DFT results

rev-vdW-DF2 run on CH4* on tetragonal MoSi2(110) (Mo/Si termination) finished: adsorption-induced change in zero-point energy = 0.02 eV, net Bader charge of the adsorbate = -0.02 e, change in work function due to adsorption of one adsorbate per 1.25 nm² = -0.24 eV, highest harmonic wavenumber of the adsorbate = 3068 cm-1